- CdCr3O6 (No. 146): r2SCAN meta-GGA calculated band gap 0.1 eV
- Sr2CuMnO6 (No. 225): r2SCAN meta-GGA net magnetic moment 0.6 μB per atom
- ThNF (No. 166): r2SCAN meta-GGA density 8.52 g/cm³, energy above competing phases 111 meV/atom, cohesive energy 6.87 eV/atom
- Cr3O4 (No. 71): r²SCAN+U formation energy -2.0 eV per atom [experiment: Cr3O4 (phase not stated): formation enthalpy -1417.5 kJ/mol (298 K)]
- CoI2 (No. 5): r²SCAN+U density 2.54 g/cm³ [experiment: CoI2 (α, P-3m1): density 5.68 g/cm³]
- Rb2SrHfO4 (No. 13): r2SCAN meta-GGA net magnetic moment 0.0 μB per atom
- SrLaFeGeO6 (No. 8): r²SCAN+U largest atomic moment 3.98 μB, magnetisation 0.00 T, lead of parallel spins over the best other order -39.3 meV per magnetic atom
- TiRuO4 (Cmmm): r2SCAN meta-GGA formation energy -2.2 eV per atom
- CaWMoO7 (No. 2): r2SCAN meta-GGA shear modulus 44 GPa, Young's modulus 113 GPa
- Sr2AgCd (No. 225): r2SCAN meta-GGA net magnetic moment 0.0 μB per atom
- LuCd2TaO6 (No. 12): r²SCANh calculated least direct gap 3.65 eV, density 8.86 g/cm³, energy above competing phases 43 meV/atom
- CsV2OS2 (No. 123): r²SCAN+rVV10 volume 19 Å³ per atom